a-Si3N4 surface bearing 4.3 NH2 groups and 4.3 NH groups per nm², bis(ethylcyclopentadienyl)ruthenium adsorbed on a full inhibitor layer of acetic acid (bound by AcOH + NH2* → C2H3O2* + NH3; 4.3 per nm²), 1.16 nm² cell by HSE06-D3(BJ)//r2SCAN+rVV10 (remark: not checked against measurements; one patch of a glass that a learned potential made; the slab has a lower form) -> E_ads of the molecule (negative = bound) -0.81 eV
methylated a-SiO2 slab modeling SiOCH, bearing 2.8 Si-CH3 groups and 1.4 OH groups per nm², butylsilane adsorbed, 1.45 nm² cell by ωB97M-V//r2SCAN+rVV10 (remark: not checked against measurements; one patch of a glass that a learned potential made; the slab may have a lower form) -> E_ads of the molecule (negative = bound) -0.68 eV
bare W(110), NH3 adsorbed on a full inhibitor layer of (dimethylamino)trimethylsilane (bound by SiMe3(NMe2) → SiC5H14N* + ½ H2; 2.0 per nm²), 1.48 nm² cell by RPBE//r2SCAN+rVV10 (remark: r2SCAN+rVV10 missed its lab check on layers' densities and losses; includes a rearrangement of the surface) -> E_ads of the molecule (negative = bound) -0.01 eV
clean Ru(0001), RuO4 adsorbed on a full inhibitor layer of 2,2,6,6-tetramethyl-3,5-heptanedione (enol) (bound by Hthd → C11H19O2* + ½ H2; 1.9 per nm²), less one molecule per cell,, 1.57 nm² cell by rev-vdW-DF2//r2SCAN+rVV10 (remark: not checked against measurements; the adsorbed precursor has a lower state, perhaps behind a barrier) -> E_ads of the molecule (negative = bound) -4.32 eV